We ran r²SCAN on cubic Zr₄BN₃ (Pm3̄m) and found that its plasma frequency ωp is 5.4 eV, its Fermi velocity vF (rms) is 0.69 ×10⁶ m/s, its ħω_ln is 31 meV, its α²F(ω)/ω-weighted RMS phonon energy is 42 meV, its λ⟨ω²⟩ is 1100 meV² and its phonon energy ħω where cumulative λ(ω) reaches λ/2 is 28 meV.

We ran r²SCAN on triclinic BaAsO₃ (P1) (remark: signs depend on the cell's orientation) and found that its piezoelectric stress coefficient e11 is 0.76 C/m2, its piezoelectric stress coefficient e12 is 0.70 C/m2, its piezoelectric stress coefficient e13 is 0.27 C/m2, its piezoelectric stress coefficient e14 is 0.12 C/m2, its piezoelectric stress coefficient e15 is -0.04 C/m2 and its piezoelectric stress coefficient e16 is 0.03 C/m2.

We ran r2SCAN with spin–orbit coupling on electron carriers in perovskite SrCeO₃ (remark: The electrons are so heavy that they may hop rather than move in bands, which the calculation assumes) and found that its absolute Seebeck coefficient S(T = 900 K) at doping level N = 1e+18 cm⁻³ is -1003 μV/K, its absolute Seebeck coefficient S(T = 900 K) at doping level N = 1e+19 cm⁻³ is -806 μV/K, its absolute Seebeck coefficient S(T = 900 K) at doping level N = 1e+20 cm⁻³ is -608 μV/K and its absolute Seebeck coefficient S(T = 900 K) at doping level N = 1e+21 cm⁻³ is -411 μV/K.

We ran r2SCAN with spin–orbit coupling on holes in RhPSe (P213) (remark: The undoped crystal's own electrons and holes change the coefficient by 10 μV/K or more up to 10¹⁸ per cm³ at 900 K, and the second set's often at heavier doping and lower temperature too. Those values hang on the gap, and on giving electrons and holes the same relaxation time. r2SCAN usually makes a gap too narrow. HSE06 gives these bands a gap of 1.79 eV) and found that its (S²σ/τ)_max at T = 300 K is 28 ×10¹⁰ W/(m K² s), its (S²σ/τ)_max at T = 600 K is 64 ×10¹⁰ W/(m K² s) and its (S²σ/τ)_max at T = 900 K is 98 ×10¹⁰ W/(m K² s).

When HfZr2C3 (P-3m1) is calculated with r²SCAN, the % change in a per 1% change in cell volume is 0.34 and the Δc/c (%) per 1% ΔV/V is 0.33.

We ran HSE06 with spin–orbit coupling on hole carriers in monoclinic YHfF₇ (P2₁) (remark: The holes are so heavy that they may hop rather than move in bands, which the calculation assumes) and found that its absolute Seebeck coefficient S(T = 300 K) at doping level N = 1e+18 cm⁻³ is 756 μV/K, its absolute Seebeck coefficient S(T = 300 K) at doping level N = 1e+19 cm⁻³ is 557 μV/K, its absolute Seebeck coefficient S(T = 300 K) at doping level N = 1e+20 cm⁻³ is 358 μV/K and its absolute Seebeck coefficient S(T = 300 K) at doping level N = 1e+21 cm⁻³ is 154 μV/K.

We ran r²SCAN on KAgP2O6 (P21/c) and found that its single-axis rms displacement u_rms (K, 298 K) is 0.150 Å, its single-axis rms displacement u_rms (Ag, 298 K) is 0.145 Å, its single-axis rms displacement u_rms (P, 298 K) is 0.113 Å and its single-axis rms displacement u_rms (O, 298 K) is 0.141 Å.

When Zr3Pd4Bi2Sb2 (I-42m) is calculated with HSE06 with spin–orbit coupling, the equilibrium electron-hole pair density of the undoped crystal at 300 K is 2e+14 per cm³, the equilibrium electron-hole pair density of the undoped crystal at 600 K is 1.7e+17 per cm³ and the equilibrium electron-hole pair density of the undoped crystal at 900 K is 2.5e+18 per cm³.